| compound | system | functional | remark | QTAIM charge of the reacting Hf atom at the transition state [e] | QTAIM charge of the reacting N atom at the transition state [e] |
|---|---|---|---|---|---|
| clean (111) facet of Cu | reaction Hf(NMe2)4 → Hf(NMe2)3* + NMe2* (Hf(NMe2)4 = tetrakis(dimethylamido)hafnium) at a full inhibitor layer of diethyl sulfide (bound by Et2S → C4H9S* + ½ H2; 2.7 per nm²), less one molecule per cell,, cell footprint 1.48 nm² | r²SCAN+rVV10 | an unconfirmed saddle; the inhibitors move aside, over an unknown barrier | 2.27 | -1.14 |